formula  case  method  remark  indium 3d core-level binding energy minus its mean value in the film without defects [eV]
non-crystalline InGaZnO<sub>4</sub> formed by cooling at 270 kelvin per picosecond  In atom (with a share of the trapped electrons; neighbours O at 2.11, 2.20 and 2.20 Å; nearest metal Zn at 2.87 Å; 3.75 Å from the defect) at an O vacancy holding one H (charge -1; as H on metal; the missing O was bonded to 1 In and 2 Ga; nearest metals Ga at 1.7 Å, Ga at 1.8 Å, In at 2.5 Å, Ga at 3.4 Å and Zn at 3.4 Å)  r²SCAN ΔSCF  not checked against measurements; a learned potential made the glass; metals trap two of the electrons, and in HSE06 such forms are almost never as stable as charge +1; includes a lasting rearrangement of the glass; without the cell's charged background, about 0.2 eV higher per unit of positive charge  -0.07